r2SCAN meta-GGA predicts that orthorhombic Sc₇SiS₅ (Cmcm) has an elongation of the equilibrium shape of 1.18, a flatness of the equilibrium shape of 1.05, a share of the equilibrium shape on its main form of face of 55 %, a mean surface energy of the equilibrium shape of 0.92 J/m², a formation energy of a 5 nm particle of -1.640 eV per atom and a sphericity of the equilibrium shape of 0.88.
r2SCAN meta-GGA predicts that LiHo3Se4 (I4/mmm) has an elongation of the equilibrium shape of 1.01, a flatness of the equilibrium shape of 1, a mean surface energy of the equilibrium shape of 0.55 J/m², a formation energy of a 5 nm particle of -1.882 eV per atom, a sphericity of the equilibrium shape of 0.81 and a share of the equilibrium shape on {001} of 33 %.
r2SCAN+rVV10 predicts that monoclinic SnHgCu₂SeS₃ (Cm) has an elongation of the equilibrium shape of 1, a flatness of the equilibrium shape of 1.16, a mean surface energy of the equilibrium shape of 0.54 J/m², a formation energy of a 5 nm particle of -0.278 eV per atom and a sphericity of the equilibrium shape of 0.95.
r2SCAN meta-GGA gives Hf4GaC2 (Cmcm) an elongation of the equilibrium shape of 1.02, a flatness of the equilibrium shape of 1.05, a share of the equilibrium shape on its main form of face of 48 %, a mean surface energy of the equilibrium shape of 2.11 J/m², a formation energy of a 5 nm particle of -0.556 eV per atom and a sphericity of the equilibrium shape of 0.90.
r2SCAN meta-GGA predicts that wurtzite InN (P63mc) has an elongation of the equilibrium shape of 1.23, a flatness of the equilibrium shape of 1, a share of the equilibrium shape on its main form of face of 37 %, a mean surface energy of the equilibrium shape of 1.61 J/m², a formation energy of a 5 nm particle of 0.101 eV per atom and a sphericity of the equilibrium shape of 0.93.
r2SCAN meta-GGA predicts that scheelite-type lanthanum arsenate (remark: with most of the surface rearranged) has an elongation of the equilibrium shape of 1, a flatness of the equilibrium shape of 1.18, a share of the equilibrium shape on its main form of face of 59 %, a mean surface energy of the equilibrium shape of 0.88 J/m², a formation energy of a 5 nm particle of -2.499 eV per atom and a sphericity of the equilibrium shape of 0.92.
r2SCAN+U+rVV10 gives rhombohedral CaNi₄O₈ (calcium nickel oxide) (R3̄m) an elongation of the equilibrium shape of 1, a flatness of the equilibrium shape of 1.07, a mean surface energy of the equilibrium shape of 1.15 J/m², a formation energy of a 5 nm particle of -1.125 eV per atom and a sphericity of the equilibrium shape of 0.90.
r2SCAN meta-GGA gives orthorhombic LiTa₂N₃ (lithium tantalum nitride) (Pnma) an elongation of the equilibrium shape of 1.09, a flatness of the equilibrium shape of 1.05, a share of the equilibrium shape on its main form of face of 20 %, a mean surface energy of the equilibrium shape of 2.02 J/m², a formation energy of a 5 nm particle of -1.189 eV per atom and a sphericity of the equilibrium shape of 0.95.
r2SCAN meta-GGA gives monoclinic Sr₂PtO₂H₂S₂ (C2/m) an elongation of the equilibrium shape of 1.74, a flatness of the equilibrium shape of 1.13, a share of the equilibrium shape on its main form of face of 23 %, a mean surface energy of the equilibrium shape of 0.47 J/m², a formation energy of a 5 nm particle of -1.659 eV per atom and a sphericity of the equilibrium shape of 0.87.
r2SCAN meta-GGA gives orthorhombic WTa₃Sn₂MgLiO₁₆ (Cmm2) an elongation of the equilibrium shape of 1.08, a share of the equilibrium shape on its main form of face of 65 % and a formation energy of a 5 nm particle of -2.563 eV per atom.
r2SCAN meta-GGA gives orthorhombic gadolinium nickelate an elongation of the equilibrium shape of 1.05, a flatness of the equilibrium shape of 1, a share of the equilibrium shape on its main form of face of 62 %, a mean surface energy of the equilibrium shape of 1.44 J/m², a formation energy of a 5 nm particle of -2.337 eV per atom and a sphericity of the equilibrium shape of 0.93.
r2SCAN+rVV10 gives monoclinic Ba₆Sn₇S₂₀ (barium tin sulfide) (C2/c) (remark: with most of the surface rearranged) an elongation of the equilibrium shape of 1.18, a flatness of the equilibrium shape of 1.02, a share of the equilibrium shape on its main form of face of 20 %, a mean surface energy of the equilibrium shape of 0.54 J/m², a formation energy of a 5 nm particle of -1.160 eV per atom and a sphericity of the equilibrium shape of 0.94.
r2SCAN+rVV10 gives trigonal Al₆TlZr₆C₉Sb₂ (P3̄m1) an elongation of the equilibrium shape of 1, a flatness of the equilibrium shape of 5.21, a share of the equilibrium shape on its main form of face of 74 %, a mean surface energy of the equilibrium shape of 0.75 J/m², a formation energy of a 5 nm particle of -0.470 eV per atom and a sphericity of the equilibrium shape of 0.59.
r2SCAN meta-GGA gives triclinic Ti₁₉N₂₀ (titanium nitride) (P1̄) an elongation of the equilibrium shape of 1, a flatness of the equilibrium shape of 1, a share of the equilibrium shape on its main form of face of 33 %, a mean surface energy of the equilibrium shape of 1.50 J/m², a formation energy of a 5 nm particle of -1.783 eV per atom and a sphericity of the equilibrium shape of 0.81.
r2SCAN+rVV10 predicts that tetragonal Hf₃SiO₈ (I4̄2m) has an elongation of the equilibrium shape of 1, a flatness of the equilibrium shape of 1.08, a share of the equilibrium shape on its main form of face of 30 %, a mean surface energy of the equilibrium shape of 1.86 J/m², a formation energy of a 5 nm particle of -3.484 eV per atom and a sphericity of the equilibrium shape of 0.95.
r2SCAN meta-GGA predicts that orthorhombic Sc₆SbSe₄ (Cmcm) has an elongation of the equilibrium shape of 1.26, a flatness of the equilibrium shape of 1, a share of the equilibrium shape on its main form of face of 54 %, a mean surface energy of the equilibrium shape of 0.69 J/m², a formation energy of a 5 nm particle of -1.409 eV per atom and a sphericity of the equilibrium shape of 0.87.